transition-state theory with Eckart tunneling on ωB97M-V//ωB97X-D3(BJ) gives the vapor-phase conversion of MoO2Br2 and SiH2Cl2 into MoO2BrCl and SiH2BrCl by exchange of ligands (remark: not checked against measurements) a log10 of the rate constant in cm³ molecule⁻¹ s⁻¹ (100 °C, high-pressure limit) of -30.1, a log10 of the rate constant in cm³ molecule⁻¹ s⁻¹ (200 °C, high-pressure limit) of -26.9, a log10 of the rate constant in cm³ molecule⁻¹ s⁻¹ (300 °C, high-pressure limit) of -24.8 and a log10 of the rate constant in cm³ molecule⁻¹ s⁻¹ (400 °C, high-pressure limit) of -23.3.
transition-state theory with Eckart tunneling on r2SCAN-D4//ωB97X-D3(BJ) predicts that the gas-phase oxygen transfer Rh(acac)(CO) + N2O → RhO(acac)(CO) + N2 (acac: acetylacetonate) (remark: the same calculation in ωB97M-V missed its lab check on rates; spin-contaminated; needs a change of spin, so may be far slower) has a log10 of the rate constant in cm³ molecule⁻¹ s⁻¹ (100 °C, singlet path, high-pressure limit) of -15.7, a log10 of the rate constant in cm³ molecule⁻¹ s⁻¹ (200 °C, singlet path, high-pressure limit) of -15.2, a log10 of the rate constant in cm³ molecule⁻¹ s⁻¹ (300 °C, singlet path, high-pressure limit) of -14.9 and a log10 of the rate constant in cm³ molecule⁻¹ s⁻¹ (400 °C, singlet path, high-pressure limit) of -14.6.
transition-state theory with Eckart tunneling on PW6B95-D3(BJ)//ωB97X-D3(BJ) predicts that the gas-phase reaction Mo(MeCp)(CO)(NO) + Si(OH)2(OSiH3)2 → MoH(OSi(OH)(OSiH3)2)(MeCp)(CO)(NO) (second reactant: a molecular model of a geminal silanol; surface modeled: silica) (remark: not checked against measurements; overstated, as the saddle lies below the reactants) has a log10 of the rate constant in cm³ molecule⁻¹ s⁻¹ (100 °C, high-pressure limit) of -13.3, a log10 of the rate constant in cm³ molecule⁻¹ s⁻¹ (200 °C, high-pressure limit) of -14.2, a log10 of the rate constant in cm³ molecule⁻¹ s⁻¹ (300 °C, high-pressure limit) of -14.8 and a log10 of the rate constant in cm³ molecule⁻¹ s⁻¹ (400 °C, high-pressure limit) of -15.1.
transition-state theory with Eckart tunneling on PBE0-D3(BJ)//ωB97X-D3(BJ) gives the gas-phase silylation Al(CH3)2Cl + SiHCl3 → Al(SiCl3)(CH3)Cl + CH4 (remark: not checked against measurements) a log10 of the rate constant in cm³ molecule⁻¹ s⁻¹ (100 °C, high-pressure limit) of -29.9, a log10 of the rate constant in cm³ molecule⁻¹ s⁻¹ (200 °C, high-pressure limit) of -26.8, a log10 of the rate constant in cm³ molecule⁻¹ s⁻¹ (300 °C, high-pressure limit) of -24.7 and a log10 of the rate constant in cm³ molecule⁻¹ s⁻¹ (400 °C, high-pressure limit) of -23.2.
transition-state theory with Eckart tunneling on r2SCAN-D4//ωB97X-D3(BJ) gives the gas-phase reaction SiCl(CH3)3 + Si(CH3)(OSiH3)3 → Si(CH3)4 + SiCl(OSiH3)3 (second reactant: a molecular model of a methyl; surface modeled: a low-k organosilicate) (remark: not checked against measurements; another of the model's groups binds in the highest saddle, which may lie too low) a log10 of the rate constant in cm³ molecule⁻¹ s⁻¹ (100 °C, high-pressure limit) of -46.8, a log10 of the rate constant in cm³ molecule⁻¹ s⁻¹ (200 °C, high-pressure limit) of -40.3, a log10 of the rate constant in cm³ molecule⁻¹ s⁻¹ (300 °C, high-pressure limit) of -36.0 and a log10 of the rate constant in cm³ molecule⁻¹ s⁻¹ (400 °C, high-pressure limit) of -33.0.
transition-state theory with Eckart tunneling on PW6B95-D3(BJ)//ωB97X-D3(BJ) gives the gas-phase abstraction Cu(iPr-amd) + CH3 → Cu(CH3CH(CH3)NC(CH2)NCH(CH3)CH3) + CH4 (iPr-amd: N,N'-diisopropylacetamidinate) (remark: not checked against measurements) a log10 of the rate constant in cm³ molecule⁻¹ s⁻¹ (100 °C, high-pressure limit) of -17.3, a log10 of the rate constant in cm³ molecule⁻¹ s⁻¹ (200 °C, high-pressure limit) of -16.7, a log10 of the rate constant in cm³ molecule⁻¹ s⁻¹ (300 °C, high-pressure limit) of -16.2 and a log10 of the rate constant in cm³ molecule⁻¹ s⁻¹ (400 °C, high-pressure limit) of -15.8.
transition-state theory with Eckart tunneling on ωB97M-V//ωB97X-D3(BJ) predicts that the formation of Ir(CH2CHCH2)(SiH3)2(CO)2 from Ir(CH2CHCH2)(CO)2 and Si2H6 by gas-phase oxidative addition (remark: this method missed its lab check on rates; may be far slower at low pressure) has a log10 of the rate constant in cm³ molecule⁻¹ s⁻¹ (100 °C, high-pressure limit) of -18.9, a log10 of the rate constant in cm³ molecule⁻¹ s⁻¹ (200 °C, high-pressure limit) of -18.0, a log10 of the rate constant in cm³ molecule⁻¹ s⁻¹ (300 °C, high-pressure limit) of -17.5 and a log10 of the rate constant in cm³ molecule⁻¹ s⁻¹ (400 °C, high-pressure limit) of -17.0.
transition-state theory with Eckart tunneling on PW6B95-D3(BJ)//ωB97X-D3(BJ) gives the reaction of SiH2Cl2 with HI to form SiH2ClI and HCl in the gas phase (remark: the same calculation in ωB97M-V missed its lab check on rates) a log10 of the rate constant in cm³ molecule⁻¹ s⁻¹ (100 °C, high-pressure limit) of -33.6, a log10 of the rate constant in cm³ molecule⁻¹ s⁻¹ (200 °C, high-pressure limit) of -29.2, a log10 of the rate constant in cm³ molecule⁻¹ s⁻¹ (300 °C, high-pressure limit) of -26.3 and a log10 of the rate constant in cm³ molecule⁻¹ s⁻¹ (400 °C, high-pressure limit) of -24.3.